First-principles data

Within r²SCAN, La2NbAg (P4/nmm) is found to have a ρ of 6.96 g/cm^3, a signed distance to the hull of all other phases (positive above) of 112 meV/atom, a cohesive energy Ec of 4.31 eV atom⁻¹ and a density of states at the Fermi energy of 0.95 per eV per atom. CuGa2VN4 (Pc) was studied in r²SCAN, where its ρ equals 5.77 g/cm^3, its signed distance to the hull of all other phases (positive above) equals 97 meV/atom and its cohesive energy Ec equals 4.75 eV atom⁻¹. Mo9Ge (P2/m, No. 10) was studied in r²SCAN, where its ρ equals 10.05 g/cm^3, its signed distance to the hull of all other phases (positive above) equals 50 meV/atom, its cohesive energy Ec equals 5.47 eV atom⁻¹ and its density of states at the Fermi energy equals 0.45 per eV per atom. Within r2SCAN+rVV10, LiAgAl2Te4 (I-4) is found to have a ρ of 4.72 g/cm^3, a signed distance to the hull of all other phases (positive above) of -1 meV/atom and a cohesive energy Ec of 3.40 eV atom⁻¹.